Simulation summary

Calculations on Sb4 Sc5 Te1(001) surface (I4/m) (11.6 Å film) with DFT-r2SCAN yield an average nearest-neighbor distance of 2.880 Å, a vertical distance between the film's topmost and bottommost nuclei of 9.150 Å and a minimum distance between any two atoms of 2.825 Å.
With DFT-HSE06, we obtain for As2 Si1 Sr1(110) surface (I-42d) (10.1 Å film) an average nearest-neighbor distance of 2.492 Å, a vertical distance between the film's topmost and bottommost nuclei of 8.925 Å and a minimum distance between any two atoms of 2.207 Å.
With DFT-r2SCAN, we obtain for Bi1 Se1 Y1(100) surface (P4/nmm) (6.3 Å film) an average nearest-neighbor distance of 2.902 Å, a vertical distance between the film's topmost and bottommost nuclei of 4.785 Å and a minimum distance between any two atoms of 2.717 Å.
With DFT-PBEsol, we obtain for a (100) slab of Cu1 Hf1 Si2 (about 7 Å thick, with Au for the outermost Cu) an average nearest-neighbor distance of 2.534 Å, a vertical distance between the top and bottom atoms of 5.949 Å and a shortest interatomic distance between a substituted site and the remainder of the film of 2.529 Å.
Calculations on Hg3 S4 Sn1(100) surface (I-42m) (9.0 Å film) with DFT-r2SCAN yield an average nearest-neighbor distance of 2.430 Å, a vertical distance between the film's topmost and bottommost nuclei of 8.903 Å and a minimum distance between any two atoms of 2.336 Å.
With DFT-r2SCAN, we obtain for potassium chloroaurate(001) surface (P2₁/c) (18.1 Å film) an average nearest-neighbor distance of 2.445 Å, a vertical distance between the film's topmost and bottommost nuclei of 16.56 Å and a minimum distance between any two atoms of 2.294 Å.
Calculations on Co5 Cu1(11-20) surface (P-6m2) (7.4 Å film) with DFT-r2SCAN yield an average nearest-neighbor distance of 2.380 Å, a vertical distance between the film's topmost and bottommost nuclei of 6.147 Å and a minimum distance between any two atoms of 2.359 Å.
With DFT-PBEsol, we obtain for F4 Li1 V1(100) surface (Cmmm) (9.6 Å film) an average nearest-neighbor distance of 1.852 Å, a vertical distance between the film's topmost and bottommost nuclei of 9.447 Å and a minimum distance between any two atoms of 1.684 Å.
Calculations on Au1 Ga1 Zr4(101) surface (P4/mcc) (6.3 Å film) with DFT-r2SCAN yield an average nearest-neighbor distance of 2.802 Å, a vertical distance between the film's topmost and bottommost nuclei of 4.649 Å and a minimum distance between any two atoms of 2.716 Å.
With DFT-PBEsol, we obtain for a (10-10) slab of Cu1 Rh3 Ti2 (about 7 Å thick ({211} on the underlying cubic axes), with Au for the outermost Cu) an average nearest-neighbor distance of 2.503 Å, a vertical distance between the top and bottom atoms of 6.362 Å and a shortest interatomic distance between a substituted site and the remainder of the film of 2.676 Å.
With DFT-r2SCAN, we obtain for the (10-11) surface of Pt2Au3 (R-3m) (9.8 Å film) an average nearest-neighbor distance of 2.750 Å, a vertical distance between the film's topmost and bottommost nuclei of 8.438 Å and a minimum distance between any two atoms of 2.656 Å.
With DFT-r2SCAN, we obtain for the (110) surface of Ga8Sn (I4/mmm) (6.1 Å film) an average nearest-neighbor distance of 2.847 Å, a vertical distance between the film's topmost and bottommost nuclei of 4.144 Å and a minimum distance between any two atoms of 2.792 Å.
Calculations on the (010) surface of Au3Sb2 (Pbam) (8.4 Å film) with DFT-r2SCAN yield an average nearest-neighbor distance of 2.644 Å, a vertical distance between the film's topmost and bottommost nuclei of 7.371 Å and a minimum distance between any two atoms of 2.631 Å.
Calculations on Co1 Ga2(010) surface (Fddd) (6.5 Å film) with DFT-r2SCAN yield an average nearest-neighbor distance of 2.366 Å, a vertical distance between the film's topmost and bottommost nuclei of 5.838 Å and a minimum distance between any two atoms of 2.307 Å.
With DFT-HSE06, we obtain for As1 Sb1 Sr3(100) surface (Pmmn) (4.7 Å film) an average nearest-neighbor distance of 3.100 Å, a vertical distance between the film's topmost and bottommost nuclei of 3.758 Å and a minimum distance between any two atoms of 2.997 Å.
With DFT-r2SCAN, we obtain for Co1 Fe1 Ga1 Ti1(110) surface (F-43m) (4.1 Å film) (remark: doubtful) an average nearest-neighbor distance of 2.394 Å, a vertical distance between the film's topmost and bottommost nuclei of 2.463 Å and a minimum distance between any two atoms of 2.371 Å.
With DFT-HSE06, we obtain for the (001) surface of ZrS2 (Fd-3m) (5.1 Å film) an average nearest-neighbor distance of 2.432 Å, a vertical distance between the film's topmost and bottommost nuclei of 2.923 Å and a minimum distance between any two atoms of 2.426 Å.
Calculations on a (001) slab of Au2 Cu3 (about 15 Å thick, with Pd for the outermost Au) with DFT-PBEsol yield an average nearest-neighbor distance of 2.536 Å, a vertical distance between the top and bottom atoms of 12.36 Å and a shortest interatomic distance between a substituted site and the remainder of the film of 2.546 Å.
Calculations on a (100) film of Rh4NiZn (about 13 Å thick (on the ordered crystal's own axes), with Fe for the outermost Ni) with DFT-PBEsol yield an average nearest-neighbor distance of 2.591 Å, a vertical distance between the top and bottom atoms of 11.19 Å and a shortest interatomic distance between a substituted site and the remainder of the film of 2.588 Å.
With DFT-r2SCAN, we obtain for ordered LaGa₀.₅Al₂.₅(010) surface (Amm2) (13.2 Å film) an average nearest-neighbor distance of 2.836 Å, a vertical distance between the film's topmost and bottommost nuclei of 12.65 Å and a minimum distance between any two atoms of 2.697 Å.
With DFT-r2SCAN, we obtain for Al1 Ca1 Si1 Zn2(100) surface (I-4m2) (10.0 Å film) an average nearest-neighbor distance of 2.614 Å, a vertical distance between the film's topmost and bottommost nuclei of 8.330 Å and a minimum distance between any two atoms of 2.434 Å.
With DFT-HSE06, we obtain for the (001) surface of AlNbO4 (P2/c) (12.2 Å film) an average nearest-neighbor distance of 1.860 Å, a vertical distance between the film's topmost and bottommost nuclei of 11.34 Å and a minimum distance between any two atoms of 1.803 Å.
Calculations on a (101) film of Nb2Cu (about 8 Å thick, with Li for the outermost Cu) with DFT-PBEsol yield an average nearest-neighbor distance of 2.594 Å, a vertical distance between the top and bottom atoms of 7.644 Å and a shortest interatomic distance between a substituted site and the remainder of the film of 2.699 Å.
With DFT-r2SCAN, we obtain for Pd4 Si2 Sr1(001) surface (P4₂/mnm) (5.6 Å film) an average nearest-neighbor distance of 2.520 Å, a vertical distance between the film's topmost and bottommost nuclei of 4.398 Å and a minimum distance between any two atoms of 2.418 Å.
With DFT-r2SCAN, we obtain for In4 Nb1 Rh5(110) surface (P4/mmm) (8.6 Å film) an average nearest-neighbor distance of 2.692 Å, a vertical distance between the film's topmost and bottommost nuclei of 7.016 Å and a minimum distance between any two atoms of 2.580 Å.
Calculations on Au1 Ga1 S2(010) surface (Cc) (16.8 Å film) with DFT-HSE06 yield an average nearest-neighbor distance of 2.278 Å, a vertical distance between the film's topmost and bottommost nuclei of 16.62 Å and a minimum distance between any two atoms of 2.147 Å.
With DFT-PBEsol, we obtain for a (110) film of TiMo2 (about 11 Å thick, with Nb for the outermost Ti) an average nearest-neighbor distance of 2.650 Å, a vertical distance between the top and bottom atoms of 8.798 Å and a shortest interatomic distance between a substituted site and the remainder of the film of 2.721 Å.
With DFT-r2SCAN, we obtain for Ir1 Ti1 V2(110) surface (Ama2) (5.9 Å film) an average nearest-neighbor distance of 2.460 Å, a vertical distance between the film's topmost and bottommost nuclei of 4.985 Å and a minimum distance between any two atoms of 2.359 Å.
With DFT-r2SCAN, we obtain for the (100) surface of Rb5ClI4 (Immm) (10.0 Å film) an average nearest-neighbor distance of 3.480 Å, a vertical distance between the film's topmost and bottommost nuclei of 7.829 Å and a minimum distance between any two atoms of 3.167 Å.
Calculations on Ag5 Sc4 Zr1(110) surface (P4/mmm) (7.1 Å film) with DFT-r2SCAN yield an average nearest-neighbor distance of 2.859 Å, a vertical distance between the film's topmost and bottommost nuclei of 4.968 Å and a minimum distance between any two atoms of 2.805 Å.
Calculations on Al5 Rh4 Ta1(110) surface (P4/mmm) (6.2 Å film) with DFT-r2SCAN yield an average nearest-neighbor distance of 2.551 Å, a vertical distance between the film's topmost and bottommost nuclei of 4.307 Å and a minimum distance between any two atoms of 2.472 Å.
Calculations on As1 Bi2 La4 N2(010) surface (C2/m) (8.3 Å film) with DFT-r2SCAN yield an average nearest-neighbor distance of 2.463 Å, a vertical distance between the film's topmost and bottommost nuclei of 6.333 Å and a minimum distance between any two atoms of 2.076 Å.